PBEsol run on Ga3AlN3P (Ima2) finished: energy of formation = -0.51 eV per atom
r2SCAN run on BiGaTeO6 (P312) finished: elastic Debye temperature = 437.9 K